{"compound": "W2MnB2", "space_group": "P4/mbm", "system": "(110) surface, ending in B over W2B2", "method": "r²SCAN", "vacuum work function [eV]": 5.0}
{"compound": "intermetallic SrNi2Sn2", "space_group": "P4/nmm", "system": "(001) surface, half a plane of Sr termination above Sn", "method": "r²SCAN", "vacuum work function [eV]": 2.1}
{"compound": "yttrium nickel boride YNi4B", "space_group": "P6/mmm", "system": "(10-11) surface, half a plane of Y termination above Ni", "method": "r²SCAN", "vacuum work function [eV]": 3.7}
{"compound": "Ge7Si25", "space_group": "P1", "system": "(-212) surface, ending in Ge2Si14 over Ge5Si11", "method": "r²SCAN", "vacuum work function [eV]": 4.8}
{"compound": "intermetallic Li5In4", "space_group": "P-3m1", "system": "(10-10) surface, Li2In termination above LiIn2", "method": "r²SCAN", "vacuum work function [eV]": 3.5}
{"compound": "CuHg2GaTe4", "space_group": "I-4", "system": "(110) surface, ending in Te over HgGa", "method": "r²SCAN+rVV10", "vacuum work function [eV]": 3.9}
{"compound": "YCuAgIn", "space_group": "F-43m", "system": "(100) surface, ending in CuAg over YIn", "method": "r²SCAN", "vacuum work function [eV]": 4.1}
{"compound": "zirconium iron phosphide ZrFe6P4", "space_group": "P-6m2", "system": "(0001) surface, ZrFe3P termination above Fe3P3", "method": "r²SCAN", "vacuum work function [eV]": 4.3}